| formula | symmetry | method | average volume per atom [Å³/atom] |
|---|---|---|---|
| SrLaNi4Pt6 | P6/mmm | r2SCAN meta-GGA | 16.9 |